DFT results

With r2SCAN on HSE06 geometries, we obtain for a defect pair of a vacancy on the oxygen sublattice and hafnium-site indium (V_O–In_Hf) in monoclinic HfO2 (charge +2, spin 1/2, on the O site with 3 Hf at a mean 2.08 Å, about C1 symmetry, nucleus: O with 3 Hf at 2.04 to 2.20 Å, 2.5 Å from the atom with the most spin) (remark: in a test radical the isotropic part was over 25% off the all-electron value) an isotropic ¹⁷O hyperfine coupling a of -30.5 MHz and an axial ¹⁷O hyperfine coupling b (A∥ = a + 2b) of -26.0 MHz.
Calculations on a defect pair of oxygen-site nitrogen and oxygen-site carbon (N_O–C_O) in alpha-Al2O3 in R-3c, No. 167 (charge 0, spin 1/2, about C1 symmetry, nucleus: O with 3 Al at 1.79 to 1.86 Å, 2.56 Å from the atom with the most spin) with DD-PBE0 on HSE06 geometries yield an isotropic ¹⁷O hyperfine coupling a of -15.2 MHz, an axial ¹⁷O hyperfine coupling b (A∥ = a + 2b) of -6.78 MHz, a quadrupole coupling eQVzz/h of ¹⁷O of 1.97 MHz and a net spin on the atom (in its Voronoi cell) of 0.042 electrons.
With r2SCAN on HSE06 geometries, we obtain for a defect pair of the oxygen self-interstitial and silicon-site arsenic (O_i–As_Si) in α-quartz SiO2 (charge 0, spin 1/2, about C1 symmetry, nucleus: O with 1 As at 1.72 Å, part of the defect and with the most spin) (remark: in a test radical the isotropic part was over 25% off the all-electron value) an isotropic ¹⁷O hyperfine coupling a of -80.6 MHz and an axial ¹⁷O hyperfine coupling b (A∥ = a + 2b) of -125 MHz.
Calculations on zirconium-site magnesium (Mg_Zr) in baddeleyite (ZrO2) (charge -1, spin 1/2, about C1 symmetry, nucleus: O with 3 Zr at 2.05 to 2.20 Å, 2.71 Å from the atom with the most spin) with PBEsol on HSE06 geometries (remark: this charge is never the stable one) yield an isotropic ¹⁷O hyperfine coupling a of -7.55 MHz, an axial ¹⁷O hyperfine coupling b (A∥ = a + 2b) of -12.5 MHz and a net spin on the atom (in its Voronoi cell) of 0.080 electrons.
Calculations on a vacancy of Zr in HfZrO4 in Pc (polar orthorhombic phase, Hf and Zr in alternate (001) planes, charge -1, spin 1/2, about C1 symmetry, nucleus: O with 1 O at 1.32 Å, 1 Zr at 2.29 Å and 1 Hf at 2.38 Å, 1.32 Å from the atom with the most spin) with r2SCAN on HSE06 geometries (remark: the state is in doubt; in a test radical the isotropic part was over 25% off the all-electron value) yield an isotropic ¹⁷O hyperfine coupling a of -54.5 MHz and an axial ¹⁷O hyperfine coupling b (A∥ = a + 2b) of -60.3 MHz.
Calculations on Al on Zn's site next to interstitial O in InGaZnO4 in P2/m (Ga and Zn ordered in rows, charge 0, spin 1/2, about C1 symmetry, nucleus: O with 1 Al at 1.79 Å, 1 Ga at 1.82 Å and 1 O at 2.05 Å, part of the defect and with the most spin) with HSE06 (remark: this charge is never the stable one) yield an isotropic ¹⁷O hyperfine coupling a of -62.6 MHz, an axial ¹⁷O hyperfine coupling b (A∥ = a + 2b) of -87.1 MHz, a quadrupole coupling eQVzz/h of ¹⁷O of -8.41 MHz, a field-gradient asymmetry η of 0.88, a net spin on the atom (in its Voronoi cell) of 0.524 electrons and a net s spin on the atom (in its PAW sphere) of 0.011 electrons.